compound & symmetry & case & functional & result \\
\hline
Ti$_3$TaIn$_2$ & No. 123 & at 10 GPa & PBEsol & lowest optical phonon at the zone centre (negative if imaginary) 107.5 cm⁻¹ \\
FeNi2Ag & R-3m & - & PBEsol & magnetic moment 0.96 μB/atom \\
InGaAlN$_3$ & No. 156 & - & r²SCANh & calculated band gap 1.86 eV \\
CaPdGa$_2$Si & No. 107 & - & PET-OMat-S (machine-learned potential) & bulk modulus 74 GPa \\
Ti$_3$Mo$_2$Si$_2$C$_7$ & No. 160 & - & PBEsol & elastic constant C44 20.33 GPa; Poisson's ratio (Hill average) 0.387; longitudinal speed of sound in a polycrystal 7.536 km/s; transverse speed of sound in a polycrystal 3.238 km/s; elastic Debye temperature 475.2 K \\
Co$_5$SbTe$_2$ & No. 139 & - & SOGGA & calculated band gap 0.00 eV \\
Ag$_3$AsSe$_4$ & No. 215 & ε$_{biax}$ = -1.6% in the (111) plane & PET-OMAD-S (machine-learned potential) & volume 24.9 Å³/atom \\
La$_3$BiSe$_3$ & No. 12 & - & HISS & electron effective mass 0.38 m_e \\